First-principles data

With HSE06, we obtain for Sb_{Ga} in corundum-type Ga2O3 (charge-neutral) a Sb–O distance to the 3 nearest O neighbors of 2.16 angstrom, a longitudinal force constant ΦL(Sb–O) for the 3 O atoms nearest to Sb of 4.1 eV/Å², an antimony–oxygen separation for the 4th to 6th closest neighbouring oxygen atoms of 2.24 angstrom and a Sb–O stretching force constant for the 4th to 6th nearest O atoms of 1.8 eV/Å².